Calculated properties

Crystal  Space group  System  Functional  Remark  Result
Hf₃SiN₄  Pm3̄m, no. 221  -  DFT-LDA  -  electronic density of states near the Fermi level (within about 0.2 eV) 0.286 states/eV per atom
RuVN  P4/nmm, no. 129  -  DFT-LDA  -  formation energy from the elements -0.84 eV/atom
antifluorite Li₂S  Fm3̄m, no. 225  -  DFT (PBEsol)  -  Voigt–Reuss–Hill shear modulus 33.66 GPa; Young's modulus (Voigt–Reuss–Hill average) 79.89 GPa; single-crystal elastic constant C11 86.13 GPa; single-crystal elastic constant C12 20.70 GPa; single-crystal elastic constant C44 34.31 GPa
TiAgGa2  P3m1  -  DFT (PBEsol)  -  wavenumber of the lowest-lying optical phonon at the Brillouin zone centre (negative if imaginary) 38.67 cm⁻¹
BeTe  F-43m  -  DFT (PBEsol)  -  electron effective mass 0.34 mₑ
Heusler InNi₂Mg  -  -  DFT (PBEsol)  -  single-crystal elastic constant C44 88.21 GPa; ν_H 0.340
alpha-Zr₂N₂S  -  +1% (0001) biaxial strain  DFT-LDA  -  electron effective mass 0.44 mₑ
zinc-blende Si₀.₅Ge₀.₅  -  -1.5% (001) biaxial strain  WC  doubtful: the gap is so narrow that the bands may be inverted  hole effective mass (harmonic mean over directions) 0.149 mₑ